1. (1 1 0) Mn5FeCo4 surface in P4/mmm, 4.0 Å film: DFT (PBEsol) (remark: doubtful) density of states N(E) averaged over approximately EF ± 0.2 eV 1.504 states/eV per atom, spin polarisation of the electronic states near the Fermi level 36.49 %, max. atomic spin moment ms 2.925 μB
2. CaSc2Pd2 in P4/mbm, (100) surface, 11.7 Å film: DFT (r2SCAN) (remark: doubtful) density of states N(E) averaged over approximately EF ± 0.2 eV 0.824 states/eV per atom
3. TaPdZn2 in P4/mmm, (110) surface, 10.1 Å film: HSE12 density of states N(E) averaged over approximately EF ± 0.2 eV 0.393 states/eV per atom
4. SrLa2, thin (110)-oriented layer, about 8 Å thick: hybrid DFT (HSE06) density of states N(E) averaged over approximately EF ± 0.2 eV 1.062 states/eV per atom
5. Hf2AsP in P6_3/mmc: SCAN+rVV10 density of states N(E) averaged over approximately EF ± 0.2 eV 0.222 states/eV per atom
6. Ca2NiC2 in P-3m1, (010) surface, 8.9 Å film: MVS density of states N(E) averaged over approximately EF ± 0.2 eV 0.465 states/eV per atom
7. YCu2As2 in P-3m1: DFT-LDA density of states N(E) averaged over approximately EF ± 0.2 eV 0.452 states/eV per atom
8. Pd6Sn2Si, thin (10-10)-oriented layer, about 12 Å thick (on the ordered crystal's own axes), with Ni for the outermost Pd: DFT (PBEsol) density of states N(E) averaged over approximately EF ± 0.2 eV 0.364 states/eV per atom
9. (1 1 0) Ta2MoPd surface in P4/mmm, 9.1 Å film: hybrid DFT (HSE06) (remark: doubtful) density of states N(E) averaged over approximately EF ± 0.2 eV 0.485 states/eV per atom
10. (1 1 0) HfTiCu surface in P4/nmm, 4.3 Å film: DFT (r2SCAN) density of states N(E) averaged over approximately EF ± 0.2 eV 1.529 states/eV per atom
11. CoNi2Cu2 in P-3m1, (10-10) surface, 8.6 Å film: vdW-DF-cx density of states N(E) averaged over approximately EF ± 0.2 eV 0.976 states/eV per atom, spin polarisation of the electronic states near the Fermi level -64.81 %, max. atomic spin moment ms 1.793 μB
12. NiAu5, (100) film, about 13 Å thick ({100} on the underlying tetragonal axes): MGGAC density of states N(E) averaged over approximately EF ± 0.2 eV 0.450 states/eV per atom